{"compound": "monoclinic C4HAs5", "space_group": "#14", "method": "PET-OMAD-S+D3(BJ) (machine-learned potential)", "volume [Å3/atom]": 15.2}
{"compound": "Ti5Ge2Si3", "space_group": "P2/m", "system": "at 4.5 GPa", "method": "r²SCAN", "volume [Å3/atom]": 14.4}